Task: estimate the r2SCAN result for AlRuMnHf (space group F-43m, No. 216).
Answer: volume 15.7 Å³ per atom

Task: estimate the r2SCAN+U+rVV10 shifted to the HSE06 gap result for C4H6MnO6 (space group P212121).
Answer: refractive index at long wavelengths 1.60, electronic permittivity 2.57, refractive index at 589 nm 1.62, birefringence at long wavelengths 0.022, birefringence at 589 nm 0.024 and Abbe number 56

Q: What does r2SCAN+rVV10 give for the 121Sb Mössbauer resonance in SbCl5 (space group P6_3/mmc, No. 194)?
A: The isomer shift against InSb (Sb) is 4.31 mm/s, the quadrupole coupling (Sb) is 2.36 mm/s, the field gradient Vzz (Sb) is -5.38 ×10²¹ V/m² and the field gradient's asymmetry (Sb) is 0.00.

Q: What does r2SCAN give for NiY2B10 (space group Pbam, No. 55)?
A: The mean Bader charge (Y) is 1.92 e, the mean Bader charge (Ni) is -0.05 e and the mean Bader charge (B) is -0.38 e.

Task: estimate the r2SCAN result for Zn2ScY (space group P4/mmm, No. 123).
Answer: plasma frequency 4.23 eV, rms Fermi velocity 4.07 ×10⁵ m/s, resistivity times mean free path 12.1 ×10⁻¹⁶ Ω m², lowest plasma frequency 4.10 eV, highest plasma frequency 4.48 eV and resistivity times mean free path along best axis 11.1 ×10⁻¹⁶ Ω m²

Task: estimate the r2SCAN+rVV10 result for PdRhTe6 (space group R-3).
Answer: electrons per atom (filled shells, Pd 4d) 9.1, band centre from the Fermi level (filled shells, Pd 4d) -4.01 eV, electrons per atom (filled shells, Rh 4d) 8.3, band centre from the Fermi level (filled shells, Rh 4d) -3.13 eV, electrons per atom (filled shells, Te 5s) 1.9 and band centre from the Fermi level (filled shells, Te 5s) -11.62 eV

Q: What does r2SCAN give for CoMoP (space group Pnma, No. 62)?
A: The resistivity times mean free path along worst axis is 50.7 ×10⁻¹⁶ Ω m² and the spin polarisation of current is 28 %.

Task: estimate the r2SCAN result for Al2LaC2 (space group P-3m1, No. 164).
Answer: resistivity times mean free path along worst axis 160 ×10⁻¹⁶ Ω m²

Q: What does r2SCAN give for Bi2Pd9Sc (space group P4/mmm, No. 123)?
A: The elastic constant (C11) is 205 GPa, the elastic constant (C12) is 118 GPa, the elastic constant (C13) is 121 GPa, the elastic constant (C33) is 196 GPa, the elastic constant (C44) is 57.6 GPa and the elastic constant (C66) is 53.9 GPa.

Q: What does r2SCAN give for SnAuF (space group C2, No. 5)?
A: The formation energy is -1.18 eV per atom.

Task: estimate the r2SCAN result for PdZr5 (space group Cmmm, No. 65).
Answer: interband ε2 (0.5 eV) 115, interband ε2 (0.75 eV) 73, interband ε2 (1 eV) 51, interband ε2 (1.25 eV) 35, interband ε2 (1.5 eV) 28 and interband ε2 (2 eV) 19

Task: estimate the r2SCAN+rVV10 result for TmEr2Tl3S6 (space group C2/m, No. 12) (remark: 4f levels left out).
Answer: calculated band gap 1.57 eV

Task: estimate the r2SCAN+rVV10 result for Y4N2Te3 (space group Pnna, No. 52).
Answer: electron mass (along a) 0.85 m_e, electron mass (along c) 1.6 m_e and electron mass (along b) 2.1 m_e

Q: What does r2SCAN+rVV10 give for Fr2NaInCl6 (space group Fm-3m)?
A: The formation energy is -2.02 eV per atom.

Q: What does r2SCAN give for PuSbO4(OH)2 (space group P-1)?
A: The volume is 11.1 Å³ per atom.

Task: estimate the r2SCAN+U+rVV10 result for Co2RbCsCl6 (space group C2/c, No. 15).
Answer: largest spin moment within a sphere 2.56 μB and best other order less best altermagnet -9.6 meV per magnetic atom

Q: What does r2SCAN give for RbPd2H (space group Fd-3m)?
A: The nearest neighbours (Pd–H) is 1.80 Å and the nearest neighbours (Rb–Pd) is 3.44 Å.

Task: estimate the r2SCAN result for BaZnOSe (space group Cmcm).
Answer: nearest neighbours (Zn–O) 1.98 Å, nearest neighbours (Zn–Se) 2.43 Å and nearest neighbours (Ba–O) 2.90 Å

Task: estimate the r2SCAN result for Al6YLa (space group R3m, No. 160).
Answer: interband ε2 (0.5 eV) 57, interband ε2 (0.75 eV) 34, interband ε2 (1 eV) 37, interband ε2 (1.25 eV) 39, interband ε2 (1.5 eV) 38 and interband ε2 (2 eV) 31

Q: What does r2SCAN give for InNbTi2 (space group P4/mmm, No. 123)?
A: The electrons per atom (filled shells, In 5p) is 2.5 and the band centre from the Fermi level (filled shells, In 5p) is -2.47 eV.

Task: estimate the r2SCAN result for AlPd2Zr2Sb (space group I-42d, No. 122).
Answer: mean Bader charge (Zr) 1.66 e, mean Bader charge (Pd) -1.97 e, mean Bader charge (Al) 1.12 e and mean Bader charge (Sb) -0.48 e

Task: estimate the r2SCAN result for IrCoZr3 (space group C2/m, No. 12).
Answer: formation energy -0.44 eV per atom

Task: estimate the r2SCAN+U result for InFe2BiO6 (space group R3, No. 146).
Answer: quadrupole coupling size (In) 102 MHz and highest NQR line (In) 17.0 MHz

Q: What does r2SCAN+rVV10 give for Cs4Cu2BiAs (space group Amm2)?
A: The mean Bader charge (Cs) is 0.68 e, the mean Bader charge (Cu) is -0.20 e, the mean Bader charge (Bi) is -1.13 e and the mean Bader charge (As) is -1.19 e.

Task: estimate the r2SCAN result for K2Sn(OH)6 (space group R-3).
Answer: electron mass (in the ab plane) 0.45 m_e and electron mass (along c) 0.43 m_e

Q: What does r2SCAN give for TlCdLa (space group P6_3/mmc, No. 194)?
A: The permittivity at 633 nm (ε1) is -1.1 and the permittivity at 633 nm (ε2) is 20.

Task: estimate the r2SCAN result for Hf2TcRu (space group Fm-3m).
Answer: unscreened plasma energy of free electrons 6.24 eV, lowest plasmon 11.97 eV, sunlight absorbed by an opaque piece 46 %, daylight through a 10 nm film 19 % and mean interband ε2 from 800 to 2500 nm 8.4

Q: What does r2SCAN + spin-orbit coupling give for PbBiO5N (space group Cm, No. 8)?
A: The valence spin splitting is 0.00 meV, the conduction spin splitting is 15 meV and the conduction spin splitting coefficient α is 0.13 eV Å.

Q: What does r2SCAN+rVV10 give for NiNbCsSe3 (space group P2_1/m, No. 11)?
A: The formation energy is -1.01 eV per atom.

Task: estimate the r2SCAN+rVV10 result for Bi2SrBa3S (space group Immm, No. 71).
Answer: field gradient Vzz (Sr) -11.8 ×10²¹ V/m², field gradient's asymmetry (Sr) 0.14, quadrupole coupling size (Sr) 87.3 MHz, highest NQR line (Sr) 14.5 MHz, field gradient Vzz (Bi) -26.4 ×10²¹ V/m² and field gradient's asymmetry (Bi) 0.77

Task: estimate the r2SCAN+U+rVV10 result for Mn2CuRb3Br9 (space group P-3m1, No. 164).
Answer: electrons per atom (filled shells, Rb 4p) 6.0, band centre from the Fermi level (filled shells, Rb 4p) -10.21 eV, electrons per atom (filled shells, Cu 3d) 9.6, band centre from the Fermi level (filled shells, Cu 3d) -2.13 eV, electrons per atom (filled shells, Mn 3d) 5.2 and band centre from the Fermi level (filled shells, Mn 3d) -4.13 eV

Task: estimate the r2SCAN result for Ga2ZrMg (space group P4/mmm, No. 123).
Answer: unscreened plasma energy of free electrons 5.50 eV, least unscreened plasma energy over polarisations 5.31 eV, lowest plasmon 14.97 eV, sunlight absorbed by an opaque piece 43 %, daylight through a 10 nm film 18 % and width of hyperbolic range 0.00 eV